Computed values

Calculations on G-phase Ta6Co16Ge7 with r²SCAN yield a formation energy of -0.2 eV/atom.
With r²SCAN, we obtain for Ca3Pt4In7 (C2/m) a formation energy of -0.8 eV/atom.
With r²SCAN, we obtain for Pd2CuAg2 (C2/c) a formation energy of 0.0 eV/atom.
Calculations on Ni4PdPt (Pmmm) with r²SCAN yield a formation energy of 0.0 eV/atom.
Calculations on K2Cu2HfTe4 (C2/m) with r²SCAN+rVV10 yield a formation energy of -0.8 eV/atom.
With r²SCAN+U, we obtain for vanadium oxydifluoride (P1) a formation energy of -2.8 eV/atom.
With r²SCAN, we obtain for AgSb2F11 (I4/mcm) a formation energy of -2.3 eV/atom.
With r²SCAN, we obtain for Hf3Co2Rh (P4/mmm) a formation energy of -0.6 eV/atom.
Calculations on Ac5Pu2S12 (C2/m) with r²SCAN+rVV10 yield a formation energy of -2.2 eV/atom.
As measured, NaCaPO4 (phase not stated) has a formation enthalpy of -2004.1 kJ/mol (298 K). Calculations on sodium calcium phosphate (Cmcm) with r²SCAN yield a formation energy of -2.9 eV/atom.
With r²SCAN, we obtain for Rh3PdSn2 (Cmmm) a formation energy of -0.3 eV/atom.
Calculations on CsTlPb (Cm) with r²SCAN yield a formation energy of -0.3 eV/atom.